- am-InGaZnO4, H atom (neighbours In at 1.75 Å (which has 4 O), Zn at 1.99 Å (3 O); nearest O at 2.54 and 2.60 Å) at an O vacancy holding one H (charge -1; as H on metal; the missing O was bonded to 3 In and 1 Zn; nearest metals Zn at 1.6 Å, In at 2.0 Å, In at 2.3 Å, In at 2.5 Å and Ga at 3.6 Å): HSE06 on r2SCAN geometries (remark: such values missed their lab check, which had only other elements; a learned potential made the glass; metals trap two of the electrons, and in HSE06 such forms are almost never as stable as charge +1) NQCC C_Q for ²H 0.054 MHz, asymmetry parameter η of the electric field gradient tensor 0.18
- layer of adsorbed CHC on silicon-terminated TiSi2 (111) with the C54 structure (Strukturbericht), slab cell with a surface area of 1.36 nm²: RPBE//rev-vdW-DF2 (remark: not checked against measurements; the surface itself rearranges) average formation energy per adsorbate at a coverage of 4.4 nm⁻², relative to gas-phase CH4 and H2 3.69 eV, average formation energy per adsorbate at a coverage of 5.9 nm⁻², relative to gas-phase CH4 and H2 3.66 eV, average formation energy per adsorbate at a coverage of 7.3 nm⁻², relative to gas-phase CH4 and H2 3.76 eV, average formation energy per adsorbate at a coverage of 8.8 nm⁻², relative to gas-phase CH4 and H2 3.87 eV, average formation energy per adsorbate at a coverage of 11.7 nm⁻², relative to gas-phase CH4 and H2 4.01 eV
- homogeneous gas-phase protolytic reaction between Al(C2H5)3 and HCOOH producing Al(C2H5)2(HCOO) and C2H6: PBE0-D3(BJ)//ωB97X-D3(BJ) ΔH_r(T = 298 K) -217.0 kJ mol⁻¹
- hydrogenated amorphous silicon-carbon alloy (a-SiC:H) with 42 at.% H (model composition Si40C44H60), reaction Si-CH3 + H2O → Si-OH + CH4 of one molecule with one Si-CH3 bond, for one typical 1.88 Å bond joining the target Si (neighbors: 1 H, 3 C) to the leaving C (neighbors: 3 H, 1 Si, angles to this bond 109°, 111° and 115°): PBE0-D3(BJ) on r2SCAN+rVV10 geometries (remark: not checked against measurements; the glass is a bond-switching model) encounter complex energy relative to the infinitely separated molecule and glass 0.03 eV
- aqueous oxidation of the Si-C bond of Si(OH)3-CH2SiH3 (a cluster model of SiC or SiCO) by H2O2, 1 M etchant, +3 explicit H2O, multi-step oxidation: ωB97M-V/C-PCM//B3LYP-D4 (remark: this method missed its lab check) Gibbs energy of activation at 25 °C taken as the largest increase from the reactants or any preceding minimum 166.0 kJ mol⁻¹, log₁₀(k_TST/s⁻¹) per bond (25 °C, [etchant] = 1 M) -16.3
- H interstitial in an amorphous In-Ga mixed oxide (In:Ga = 1:1 by moles of metal), 180-atom cell, configuration 3: HISS (remark: a learned potential made the glass; the activation energy is too high, to judge by measurements; the highest saddle's energy is only estimated) long-range migration barrier from the lowest-energy site, charge state +1 1.48 eV
- O vacancy–SH complex near the amorphous SiO2/amorphous InGaZnO4 interface (model 2), in the amorphous InGaZnO4, 1.2 Å away from interface 1: HSE06 (remark: one site in one model; the passivant doesn't stay bonded at the defect) total spin moment in charge state +1 0.00 μB
- HfZrO4 (P21), interstitial H, an ordered alloy: DD-RSH-CAM (remark: a lower state may be missing; the carriers may be the host's own; a further charge may be stable; this method missed its lab check) most positive stable charge 1 e, lowest charge state that is stable -1 e
- indium gallium oxide (amorphous, 2 In per 1 Ga), In atom (neighbours O at 2.12, 2.18, 2.26, 2.27, 2.31 and 2.37 Å; nearest metal In at 3.26 Å; 5.87 Å from the defect) at an O vacancy holding one H (charge 0; as H on metal; the missing O was bonded to 2 In and 1 Ga; nearest metals Ga at 1.9 Å, In at 2.2 Å, In at 2.3 Å, In at 3.4 Å and In at 3.5 Å): HSE06 on r2SCAN geometries (remark: not checked against measurements; a learned potential made the glass; this method's Ga and In couplings were 30 to 70% too small in two measured radicals; the isotropic part lacks core polarization; this form is never the stable one in HSE06) isotropic ¹¹⁵In HFCC 42.3 MHz, principal hyperfine parameter A_ii of ¹¹⁵In (smallest in magnitude) 41.6 MHz, ¹¹⁵In hyperfine interaction along the principal axis of second-strongest coupling 41.7 MHz, ¹¹⁵In hyperfine coupling tensor principal component (largest in magnitude) 43.8 MHz
- non-crystalline In–Ga–Zn oxide with [In]:[Ga]:[Zn] = 4:2:3, H atom (neighbours In at 1.80 Å (which has 5 O); nearest O at 2.54 and 2.76 Å) at interstitial H (charge -1; as H on metal; nearest metals In at 1.8 Å, Zn at 2.3 Å, In at 2.8 Å, Zn at 3.0 Å and Zn at 3.1 Å): HSE06 on r2SCAN geometries (remark: such values missed their lab check, which had only other elements; a learned potential made the glass; usually not the lowest form at this charge) NQCC C_Q for ²H 0.046 MHz, asymmetry parameter η of the electric field gradient tensor 0.06
- amorphous GaF3, reaction Ga(acac)* + F* + Hacac(g) → Ga(acac)2* + HF(g) at a top Ga atom (originally bonded to 5 F), 1.39 nm² cell: rev-vdW-DF2//r2SCAN+rVV10 (remark: not checked against measurements; a state may be metastable; one site of one small amorphous model) reaction energy of ligand uptake -0.09 eV
- CNH adsorbed on the NiSi (010) facet terminated by nickel and silicon (b axis shortest, c axis longest): optB88-vdW//rev-vdW-DF2 (remark: the same calculation in rev-vdW-DF2 missed its lab check) E_form (ref. CH4(g), NH3(g), H2(g)) 1.71 eV
- Al2O3 in non-crystalline form, reaction Al-O + CH3OH → Al-OCH3 + H-O of one molecule with one Al-O bond, at one representative 1.81 Å Al–O bond, attacked Al coordinated by 4 O, leaving O by 4 Al at 105°, 106° and 109° to that bond: r2SCAN+rVV10 (remark: a learned potential made the glass; other bonds change too; includes a lasting rearrangement of the glass; a higher saddle may lie on the way) ΔE_ZPE at the TS (vs. free gas + empty glass) 0.10 eV
- α-AlF3(01-12) with one extra AlF3 formula unit, ligand transfer F* + HBr → Br* + HF, which hands Br to the added Al atom (originally bonded to 5 F), 1.92 nm² slab cell: r2SCAN+rVV10 length of the newly formed Br-Al bond in the product 2.22 angstrom
- reaction dmap* → CH3N(CH3)CH2C(CH3)O* + H* on Cu(111), dmap: 1-dimethylamino-2-propoxide: r2SCAN+rVV10//rev-vdW-DF2 (remark: not checked against measurements) ΔE of reaction with adsorbates at infinite separation 0.82 eV
- β-Si3N4(0001) with 6.0 × 10¹⁴ NH2/cm² and 6.0 × 10¹⁴ NH/cm², etch step (*N)2(*NH)Si(SH) + H2O(g) → (*N)2(*NH)Si(OH) + H2S(g) (H2O replacing SH), A_cell = 1.50 nm²: r2SCAN+rVV10 Si-O distance at the transition state (a bond that the reaction forms) 1.86 Å, S-H distance at the transition state (a bond that the reaction forms) 2.20 Å, oxygen–hydrogen separation in the transition state for the bond that breaks 0.97 angstrom, silicon–sulfur separation in the transition state for the bond that breaks 2.69 angstrom